Mn2FeSn3 [Cmmm]
functional: PBEsol+DMFT
largest lasting moment of a d shell in the paramagnet: 2.437 μB
largest instantaneous moment of a d shell: 2.878 μB

HfVPb3S10 [P3m1], on the lattice of HfVSn3S10
functional: PBEsol+DMFT
largest lasting moment of a d shell in the paramagnet: 1.349 μB
largest instantaneous moment of a d shell: 2.118 μB
mass enhancement of the quasiparticles: 2.131